gaseous TeH(OSiMe3), name: hydrido(trimethylsiloxo)tellurium | ωB97M-V//ωB97X-D3(BJ) (remark: not checked against measurements) | vertical ionization energy 8.36 eV | adiabatic ionization energy 8.00 eV | adiabatic electron affinity 1.06 eV | anion vertical detachment energy 2.39 eV
gaseous SiH2(PH3), name: dihydrido(phosphine)silicon | B2GP-PLYP-D3(BJ)//ωB97X-D3(BJ) (remark: not checked against measurements) | vertical ionization energy 7.96 eV | adiabatic ionization energy 7.27 eV | adiabatic electron affinity 0.04 eV | anion vertical detachment energy 0.77 eV
gaseous BMe2(OEt), name: ethoxydimethylborane | CCSD(T)//ωB97X-D3(BJ) (remark: not checked against measurements) | vertical ionization energy 10.47 eV | adiabatic ionization energy 9.59 eV
gaseous BH(OMe), name: hydrido(methoxo)boron | r²SCAN-D4//ωB97X-D3(BJ) (remark: not checked against measurements) | vertical ionization energy 8.13 eV | adiabatic ionization energy 6.54 eV | adiabatic electron affinity -0.05 eV | anion vertical detachment energy 0.19 eV